Simulation summary

With HSE06 hybrid DFT, we obtain for AgAlS2 (P42/m) a formation energy from the elements of -0.8 eV per atom.
Calculations on Li4Cu5 (I4/mmm) with MACE-MPA-0 (machine-learned potential) yield a formation energy from the elements of 0.0 eV per atom.
With PET-OMAD-S (machine-learned potential), we obtain for Zn3SSe2 (#156) a formation energy from the elements of -0.7 eV per atom.
With r2SCAN meta-GGA, we obtain for LaGe3 (#194) a formation energy from the elements of -0.5 eV per atom.
With SevenNet-l3i5 (machine-learned potential), we obtain for AlCsS2 (#15) a formation energy from the elements of -1.4 eV per atom.
With r2SCAN meta-GGA, we obtain for SnCo2Pd5 (#139) a formation energy from the elements of -0.2 eV per atom.
Calculations on ZnHgPbTe3 (#107) with PBEsol+D3(BJ) (remark: doubtful: it includes the strain energy of another functional's geometry) yield a formation energy from the elements of -0.1 eV per atom.
With optPBE-vdW, we obtain for Ir4MnTa3 (#65) (remark: doubtful: it includes the strain energy of another functional's geometry) a formation energy from the elements of -0.6 eV per atom.
With r2SCAN meta-GGA, we obtain for Hf4BC3 (#221) a formation energy from the elements of -1.0 eV per atom.
Calculations on ScNa2SbTe4 (#10) with HSE06 hybrid DFT (remark: doubtful: it includes the strain energy of another functional's geometry) yield a formation energy from the elements of -0.9 eV per atom.
Calculations on Zr3S4Te2 (#164) with rev-vdW-DF2 yield a formation energy from the elements of -1.4 eV per atom.
Calculations on MgHg3STe3 (Pmm2) with HSE06 hybrid DFT (remark: doubtful: it includes the strain energy of another functional's geometry) yield a formation energy from the elements of -0.5 eV per atom.